First-principles data

1. InScMnF6 [#149]: r²SCAN+U and HSE06 ε∞ 2.42, ε_ionic 11.1, index of refraction 1.55, birefringence 0.010, normal-incidence reflectivity from ε∞ 0.047, electronic polarizability αe 12.0 Å³ per formula unit
2. AlGaTeS [#156]: r²SCAN and r²SCAN+rVV10 ordinary index of refraction no (E ⊥ c) 2.750, index of refraction for c-polarized light 2.311